Computed values

Calculations on Cu₂Te (copper(I) telluride) (C2/m, #12) (no spin) with r²SCAN+rVV10 yield a density of 7.52 g cm⁻³, a cohesive energy (E_coh) of 3.64 eV per atom and a Fermi-level density of states of 0.228 per eV per atom. As measured, Cu2Te (hexagonal, P6/mmm) has a density of 7.41 g/cm³ (calculated (X-ray) density). As measured, Cu2Te (phase not stated) has a cohesive energy of 3.18 eV per atom (heats of formation).
With r²SCAN+DMFT at 600 K with a fixed double counting, we obtain for L21 AlFeCo₂ (double counting: fixed, bands: r2scan, kelvin: 600) a magnetic-ion contribution to the states at the poorer edge of the DMFT gap (0 if there is no gap or a wide band sets it) of 0.00 % and an average long-lived magnetic moment of the Fe atoms from DMFT of 2.54 Bohr magnetons.